{"compound": "InW3", "space_group": "Fm-3m", "method": "r2SCAN", "remark": "doubtful: the cell and its end members may not have kept one structure", "energy of mixing from W and In in the Im-3m structure [meV/atom]": 561.5}